Calculated properties

| Formula | Space group | System | Theory | Remark | Result |
|---|---|---|---|---|---|
| amorphous SiO<sub>2</sub> surface carrying 4.1 × 10¹⁴ OH/cm² | - | band of the antisymmetric C-H stretch of CH3 bonded to N (mixed with the antisymmetric C-H stretch of CH3 bonded to C; the higher in wavenumber of 2 such; 2 modes per cell) at the reacting site before the step (O)2Hf(NEtMe)2* + H2O → (O)2Hf(NEtMe)(OH)* + HNEtMe (earlier: Hf(NEtMe)4 binds at O-H and loses NEtMe as HNEtMe, then the grafted group loses NEtMe as HNEtMe to another O-H), cell area 1.5 nm² | r2SCAN+rVV10 | such values missed their lab check in r2SCAN+rVV10; one small patch, and a learned potential made the glass | harmonic wavenumber (intensity-weighted mean) 3095 cm-1; anharmonic wavenumber (Morse estimate) 2961 cm-1; harmonic wavenumber with D in place of H 2289 cm-1 |
| gaseous Co(iPr-amd)2 | - | name: bis(N,N'-diisopropylacetamidinato)cobalt | r2SCAN-D4//ωB97X-D3(BJ) | not checked against measurements; not a one-electron transition, so may not be a spectrum's first strong band | vertical ionization energy 6.08 eV |
| Si–O bond cleavage in Si(OH)F<sub>2</sub>-OSiH<sub>3</sub> (SiO<sub>2</sub> cluster model) by HF with H<sub>3</sub>PO<sub>4</sub> in aqueous solution | - | 3 additional explicit water molecules, 1 M preassociated etchant, associative pathway | ωB97M-V/SMD//B3LYP-D4 | this method missed its lab check | Gibbs energy barrier at 25 °C (largest rise from the reactants or any minimum reached first) 41.6 kJ/mol; log10 of the Eyring rate per bond in s⁻¹ (25 °C, 1 mol/L of preassociated etchant) 5.5 |
| wurtzite-phase ZnO (10-10), bare prior to replacing O with 2 F (4.5 per square nanometre) | - | recoil ejection of ZnF from the surface, one trajectory at a recoil energy of 7.219 eV, collective outward-normal kick to ZnF including bridging ligands, 1 Zn-O, 4 Zn-F and 1 F-Zn surface bonds, Zn 0.88 Å below the highest atom, 1.34 nm² cell, 0 K, departing species defined as the kicked atoms and any ligands hanging on them, excluding any that split off | r2SCAN molecular dynamics | may be off, as the trajectory didn't conserve energy well | greatest force pulling the departing fragment back 2.75 eV/Å; rise of the departing fragment at the greatest force 2.12 Å |
| β-Si<sub>3</sub>N<sub>4</sub>(0001) surface with 6.0 OH/nm² and 6.0 NH/nm² | - | ordered monolayer of the silanetriol C11H27NO3Si (O-H* + R-Si(OH)3 → O-Si(OH)2R* + H2O, R = 11-aminoundecyl), areal density 4 nm⁻², 2-molecule supercell | rev-vdW-DF2 | this kind of calculation missed its lab check; the silanes aren't cross-linked | monolayer thickness (from the uncoated surface's top atom to the molecules', not counting H) 12.9 Å |
| silicon (001)-2x1 passivated with hydrogen except at the sites involved | - | reaction GeCl3* + H* → GeCl2* + HCl(g) (elimination from an adsorbed fragment; the group's Cl leaves with the other site's H) at neighbouring atoms of two dimers in one row (Ge-GeCl3 and Ge-H), 2.36 nm² supercell | HSE06-D3(BJ)//r2SCAN+rVV10 | its k-points omit Γ, so the gap may be too wide | calculated gap of the thin slab with its surface states (before the step) 2.42 eV; highest occupied level of the slab (before the step, relative to vacuum) -5.95 eV; lowest unoccupied level of the slab (before the step, relative to vacuum) -3.53 eV; calculated gap of the thin slab with its surface states (at the transition state) 1.02 eV |
| hydroxylated hexagonal La<sub>2</sub>O<sub>3</sub>(0001) (10.0 OH/nm²) | - | Si atom (in H2ISi; bonded to 2 H and I, and to O of the surface) of reacted SiH2I2 (split into H2ISi (on O) and I (on La)), coverage = 0.83/nm2 | PBEsol ΔSCF on r2SCAN+rVV10 geometries | its lab check passed, but had no case like this; one of several forms of this termination; the surface is metastable, as it has a lower form; other products may be lower; a little less sure, as it converged slowly | core-level Si 2p3/2 binding energy (from the vacuum level of the adsorbate-free surface, calibrated to one measured line) 104.88 eV |
| V_Si near the SiO<sub>2</sub>/Si<sub>0.75</sub>Ge<sub>0.25</sub>(110) interface (Si<sub>0.75</sub>Ge<sub>0.25</sub> pseudomorphic to Si) | - | 8.7 Å into the Si<sub>0.75</sub>Ge<sub>0.25</sub> from interface 1, site bonded to 4 Si | HSE06 | one site in one model; a nearby site is lower; a lower state of another sort isn't counted; this method missed its lab check | transition level above valence band of amorphous SiO2 (-1/-2) 4.41 eV; transition level below conduction band of amorphous SiO2 (-1/-2) 3.06 eV |
| gas-phase dissociative electron attachment e⁻ + P(NEtMe)2(OH) → P(NEtMe)2⁻ + OH | - | - | ωB97M-V//ωB97X-D3(BJ) | not checked against measurements | thermochemical threshold energy at 0 K 3.60 eV |
| amorphous indium gallium oxide with an atomic In:Ga ratio of 1:5 | - | In atom (bonded to 6 O at 2.08 to 2.34 Å), defect-free, melt-quenched sample 8 | HSE06 on r2SCAN geometries | such values missed their lab check, which had only other elements; a learned potential made the glass | quadrupole coupling C_Q of ¹¹⁵In 247 MHz |
| reaction Zr(CH3CH(CH2)CH3)Br3* → Zr(CH3C(CH2)CH3)Br3* + H* on Al-terminated D023-ZrAl3(110) | - | - | r2SCAN+rVV10//rev-vdW-DF2 | this method puts whole depositions too far uphill | reaction energy (each species adsorbed separately) 0.05 eV |
| Al,Nb co-doped antipolar orthorhombic Pbca HfO<sub>2</sub> with 6.25% Al and 6.25% Nb on the cation sites | - | Hf<sub>28</sub>Al<sub>2</sub>Nb<sub>2</sub>O<sub>64</sub> SQS supercell, one configuration, matched to the polar phase's (001) plane at -2% biaxial strain, own lowest-energy orientation | HSE06 on r2SCAN+rVV10 geometries | not checked against measurements | energy relative to the polar Pca21 film -18.3 meV per formula unit |
| [Fe(H<sub>2</sub>O)<sub>6</sub>]³⁺(aq) + C<sub>4</sub>H<sub>2</sub>O<sub>4</sub>²⁻(aq) ⇌ [Fe(C<sub>4</sub>H<sub>2</sub>O<sub>4</sub>)(H<sub>2</sub>O)<sub>4</sub>]⁺(aq) + 2 H<sub>2</sub>O | - | ligand, in any protonation state: maleate | PBE0-D3(BJ)/SMD//B3LYP-D4 with no outer waters | the same calculation in ωB97M-V/SMD missed its lab check; the method's mean absolute error on like measurements is 10.0 log units | log10 of the binding constant at 25 °C 25.6 |
| reaction SiH3CH3* → CH3* + SiH3* on Si-terminated CoSi2(111) precovered with 0.7 iPr-dad per nm² | - | 1.49 nm² cell, iPr-dad: 1,4-diisopropyl-1,4-diazabutadiene | RPBE//rev-vdW-DF2 | not checked against measurements | reaction energy (each species adsorbed separately) -0.48 eV |
| 4H-SiC | P63mc | Al on Si's site next to O on C's site, in its lowest form at each charge | HSE06 | not checked against measurements | transition level above valence band (0/-1) 2.88 eV; pressure coefficient of the transition level's height above the valence band (0/-1) 8 meV/GPa; pressure coefficient of the transition level's depth below the conduction band (0/-1) -6 meV/GPa |
| amorphous GeSe | - | reaction Ge-Ge + H2S → Ge-SH + H-Ge of one molecule with one Ge-Ge bond, at one 2.6 Å bond picked for a low transition state, with the attacked Ge bonded to 2 Se and 1 Ge, and the leaving Ge to 2 Se and 2 Ge at angles of 103°, 110° and 127° to the bond | r2SCAN on r2SCAN+rVV10 geometries | barely checked against measurements; a learned potential made the glass; other bonds change too; probably about 0.2 eV too low, to judge by coupled cluster on molecules; includes a lasting rearrangement of the glass | transition-state energy (relative to the free gas and the empty glass) 1.22 eV |
| ScAl | Pm-3m | Ar trapped at a vacancy of Al, Ar next to 8 Sc and 1 Al | r²SCAN | - | shortest Ar-Sc distance 2.65 Å; shortest Ar-Al distance 2.94 Å; distance of Ar from the nearest ideal Al site (a vacated one) 0.73 Å |
| c-indium oxide | - | gallium replacing indium neighboring gallium replacing indium (GaIn–GaIn), charge +1, spin 1/2, on the In site with 6 O at a mean 2.18 Å and the In site with 6 O at a mean 2.19 Å, about C1 symmetry, nucleus: Ga with 6 O at 1.97 to 2.09 Å, part of the defect, 2.08 Å from the atom with the most spin | PBEsol on HSE06 geometries | - | quadrupole coupling eQVzz/h of ⁶⁹Ga 13.2 MHz; net spin on the atom (in its Voronoi cell) -0.006 electrons |
| LiIr<sub>3</sub> | Imm2, No. 44 | monocrystalline with (101) top facet, current flow along [11-1], zero surface specularity | r2SCAN + a Boltzmann size-effect model | not checked against measurements; its bulk resistivity comes from a calculation that missed its lab check | square-wire resistivity at 295 K (5 nm wide) 42.4 μΩ cm; square-wire resistivity at 295 K (10 nm wide) 31.2 μΩ cm; square-wire resistivity at 295 K (20 nm wide) 25.7 μΩ cm |
| amorphous gallium zinc oxide with an atomic Ga:Zn ratio of 1:5 | - | Zn atom (bonded to 5 O; to 4 O without the defect; 2.51 Å from the defect) at interstitial H (charge +1; as a hydroxyl; nearest metals Zn at 2.4 Å, Zn at 2.4 Å, Zn at 2.5 Å, Zn at 2.5 Å and Zn at 2.7 Å) | r²SCAN | not checked against measurements; a learned potential made the glass; without the cell's charged background, about 0.2 eV higher per unit of positive charge; with the core hole its sign may differ | initial-state Zn 1s binding-energy shift (relative to its element's mean in the defect-free film) 0.22 eV; initial-state Zn 1s binding-energy shift (relative to the same atom without the defect) 0.19 eV |
| diamond-cubic germanium | - | fluorine at an interstitial site neighboring a vacancy (F<sub>i</sub>–Va<sub>Ge</sub>), at the measured lattice, charge -1, spin 1, about Cs symmetry, nucleus: Ge with 4 Ge at 2.45 Å, 2.45 Å from the atom with the most spin, mean of 2 alike | HSE06 | the ground state is unsure; probably depends on the cell's size; the isotropic part lacks core polarization | principal ⁷³Ge hyperfine value (smallest in size) -4.19 MHz; principal ⁷³Ge hyperfine value (middle in size) -4.60 MHz; principal ⁷³Ge hyperfine value (largest in size) -7.84 MHz |
| aqueous cleavage of the Si-P bond of SiH2(OH)-PH2 (a cluster model of phosphorus-doped silicon) by HF with H3O⁺ | - | alternative to the most favorable pathway found, direct with no intermediate adduct, 3 additional explicit H₂O, 1 M preformed etchant complex | r2SCAN-D4/SMD//B3LYP-D4 | this method missed its lab check; rough, as a constrained structure stands in for a saddle | Gibbs energy barrier at 25 °C (largest rise from the reactants or any minimum reached first) 59.8 kJ/mol |
| grain boundary diffusion of Ni along the Σ3(112)[1-10] symmetric tilt boundary of fcc Al | - | - | r²SCAN | this method missed its lab check | energy of the substitutional Ni above the most stable state of Ni there 0.25 eV; energy of the pair of substitutional Ni and a vacancy on Al sites above the most stable state of Ni there 0.55 eV; energy of the Ni interstitial or interstitialcy above the most stable state of Ni there 0.00 eV |
| indium gallium zinc oxide (ZnInGaO<sub>4</sub>) | R3m, No. 160 | potassium replacing gallium (KGa) | DD-RSH-CAM | - | zero phonon line (electron capture at charge 0) 2.58 eV; relaxation energy (electron capture at charge 0) 1.10 eV; mean phonon energy (electron capture at charge 0) 49 meV; lower bound on the Huang Rhys factor (electron capture at charge 0) 22.4; classical barrier to nonradiative capture (electron capture at charge 0) 0.49 eV; emission peak if radiative (electron capture at charge 0) 1.48 eV |